DFT results

Crystal	Symmetry	Case	Theory	Result
epsilon-dititanium nitride	-	-3% (110) biaxial strain, out-of-plane dimension fixed	HSE06	lowest optical phonon at the zone centre (negative if imaginary) 50.56 cm⁻¹
Ge4Sn	C2/m, monoclinic	-	PBEsol	density of states within about 0.2 eV of the Fermi level 0.042 states/eV per atom
Li2ZrCl6 (LZC)	R-3, rhombohedral	-	HSE06+D3	volume 23.2 Å³/atom
Y-Rh-Pt-Au compound YRhPtAu	Pmmm, orthorhombic	-	WC+SOC	density of states within about 0.2 eV of the Fermi level 0.747 states/eV per atom; mean Fermi velocity 3.393 10⁵ m/s
SrSc2HfO6	P-3m1	-	r2SCAN	energy of formation -3.54 eV/atom
Sr2LuAgF8 (strontium lutetium silver fluoride)	I4/mmm, tetragonal	-	PET-MAD-S 1.6+D3(BJ) (machine-learned potential)	elastic constant C44 35.29 GPa; Poisson's ratio (Hill average) 0.305; longitudinal speed of sound in a polycrystal 4.825 km/s; transverse speed of sound in a polycrystal 2.557 km/s; elastic Debye temperature 346.8 K
MgPb3SnS5 (magnesium lead tin sulfide)	R3m, rhombohedral	-1.2% [0001] uniaxial strain	r2SCAN+SOC	volume 24.2 Å³/atom
Zn-Zr-Rh compound ZnZrRh	P4/nmm, tetragonal	-	HSE06	computed band gap 0.00 eV